DFT results

At the GGA-PBEsol level, perovskite SrZrO3 with 2 Nb for Zr and 1 Sr vacancy in 8 formula units (lowest arrangement found, stress-free, space group P1, pseudocubic axes a ≤ b ≤ c, single domain at 0 K and fixed strain) (remark: not checked against measurements; the cell is polar, so this may be a frozen ferroelectric's response) shows a ΔD/(ε_0 ΔE) along b between E = ±1 MV/cm of 59.2, a change in b-axis polarization from 0 to 1 MV/cm, for the stiffer sign of the field of 5.10 μC/cm², an energy storage density at 1 MV/cm along b, in the stiffer direction of 2.50 J/cm³, a field-induced polarization at 1 MV/cm along b in the softer sense of 5.22 μC/cm² and a b-axis energy storage density (ESD) at 1 MV/cm in the softer sense of 2.58 J/cm³.

According to LDA, rock-salt MgO with 4 Be for Mg in 16 formula units (one quasi-random cell, (001) film clamped to the lattice of NbN, space group P1, pseudocubic axes a ≤ b, single domain at 0 K and fixed strain) (remark: not checked against measurements; the rock-salt cell is far from its ideal form; the film keeps a shear from its dopants' order; r2SCAN+rVV10 misses the rise in permittivity seen in real (Be,Mg)O films) has a cross-plane relative permittivity ε_r from the D–E chord between ±1 MV/cm of 7.88, a polarisation response to a 1 MV/cm field normal to the film, in the less polarisable sense of 0.61 μC/cm² and an out-of-plane W_st at 1 MV/cm (stiffer field polarity) of 0.30 J/cm³.

According to GGA-PBEsol, Ca-doped Sr5Ti4O13 (Ruddlesden-Popper phase, 4 Sr replaced per 2 formula units) (lowest-energy ordering found, zero-stress cell, space group C2221, in-plane axes of the ideal RP cell labeled a ≤ b, single domain at 0 K under fixed strain) (remark: the same calculation in r2SCAN+rVV10 missed its lab check) has a ΔD/(ε_0 ΔE) along b between E = ±1 MV/cm of 170, an induced polarization ΔP along b at E = 1 MV/cm of 14.93 μC/cm² and an ESD at 1 MV/cm along b of 5.16 J/cm³.

According to GGA-PBEsol, a superlattice of alternating (100) layers of anatase TiO2 and SiO2 (3 and 1 cation planes in turn, stress-free, space group Pmma, the ideal anatase cell's axes, single domain at 0 K and fixed strain) (remark: the same calculation in r2SCAN+rVV10 missed its lab check) has a dielectric constant perpendicular to the layers from a finite difference between ±1 MV/cm of 32.3, an induced polarization P_ind (1 MV/cm, E ⊥ layers) of 2.77 μC/cm² and a stored energy density ∫E dP from 0 to 1 MV/cm normal to the layers of 1.38 J/cm³.

According to r²SCAN+rVV10 with PBEsol's Born charges and ε∞, dysprosium- and fluorine-doped TiO2 anatase (1 Dy in place of titanium and 1 F in place of oxygen in 16 formula units) (minimum-energy configuration found, unstressed, SG Pm, ideal anatase axes a ≤ b, single-domain, T = 0 K, clamped strain) (remark: this method missed its lab check; functionals give different space groups; seems to include a switch that may be irreversible; the cell is polar, so this may be a frozen ferroelectric's response) has a ΔD/(ε_0 ΔE) along b between E = ±1 MV/cm of 88.9, a change in b-axis polarization from 0 to 1 MV/cm, for the stiffer sign of the field of 5.34 μC/cm², an energy storage density at 1 MV/cm along b, in the stiffer direction of 2.60 J/cm³, a field-induced polarization at 1 MV/cm along b in the softer sense of 10.23 μC/cm² and a b-axis energy storage density (ESD) at 1 MV/cm in the softer sense of 2.96 J/cm³.

At the GGA-PBEsol level, perovskite SrZrO3 with 1 Na for Sr and 1 F for O in 8 formula units (lowest arrangement found, stress-free, space group Pm, pseudocubic axes a ≤ b ≤ c, single domain at 0 K and fixed strain) (remark: not checked against measurements; the cell is polar, so this may be a frozen ferroelectric's response) shows a large-signal ε_r (E ∥ a, ±1 MV/cm) of 36.9, a ΔP_a at E = 1 MV/cm (stiffer polarity) of 3.18 μC/cm² and an ESD at 1 MV/cm along a (stiffer bias polarity) of 1.58 J/cm³.

According to GGA-PBEsol, Ba-site co-substituted BaTiO3 perovskite (1 Bi + 1 Li, 8-f.u. cell) (most stable ordering found, relaxed to zero stress, space group P4mm, pc axes ordered a ≤ b ≤ c, single domain at 0 K, clamped lattice) (remark: the same calculation in r2SCAN+rVV10 missed its lab check; the cell is polar, so this may be a frozen ferroelectric's response) has a ΔD/(ε_0 ΔE) along b between E = ±1 MV/cm of 110, an induced polarization ΔP along b at E = 1 MV/cm of 9.69 μC/cm² and an ESD at 1 MV/cm along b of 4.14 J/cm³.

According to GGA-PBEsol, perovskite CaTiO3 with 1 K for Ca and 1 Nb for Ti in 8 formula units (one quasi-random cell, stress-free, space group P1, pseudocubic axes a ≤ b ≤ c, single domain at 0 K and fixed strain) (remark: the same calculation in r2SCAN+rVV10 missed its lab check; the perovskite cell's tilts and polarity may come from its cation order; the cell is polar, so this may be a frozen ferroelectric's response; r2SCAN+rVV10 overestimates undoped CaTiO3's permittivity) has a large-signal ε_r (E ∥ a, ±1 MV/cm) of 184, a ΔP_a at E = 1 MV/cm (stiffer polarity) of 11.88 μC/cm², an ESD at 1 MV/cm along a (stiffer bias polarity) of 4.91 J/cm³, a field-induced polarization along a at 1 MV/cm (softer sense) of 20.45 μC/cm² and a stored energy density at 1 MV/cm along a (softer field polarity) of 7.70 J/cm³.